H2SO4 attack on an In(OH)2(H2O)-PH2 cluster representing InP with In–P bond rupture in aqueous medium, 3 more waters included explicitly, 1 mol dm⁻³ etchant with its components already associated, metal first takes up the new ligand; ωB97M-V/C-PCM//B3LYP-D4 (remark: this method missed its lab check; the metal has fewer neighbors than in many solids, so may react far more easily than its film; the metal may hold too few waters; ωB97M-V's barriers on metals are below measured ones); ΔG‡ at 25 °C (maximum rise in G from the reactants or any prior minimum) 78.9 kJ/mol; base-10 logarithm of the per-bond Eyring rate in s⁻¹ at 25 °C and a pre-associated etchant concentration of 1 mol L⁻¹ -1.0